[HSE06+D3] thiophosphoryl fluoride (space group Pmn2_1), at p = 8 GPa: computed band gap E_g = 6.2 eV
[DFT (r2SCAN)] V3WGe8 (space group Immm): N(E) within ~0.4 eV of E_F = 0.391 states/eV per atom